{"compound": "C12H18P2O5", "space_group": "P1", "system": "at 1.5 GPa", "method": "CAM-B3LYP", "theoretical smallest direct gap [eV]": 5.658}
{"compound": "CS2", "space_group": "Cmce", "method": "DSH", "theoretical band gap [eV]": 5.98}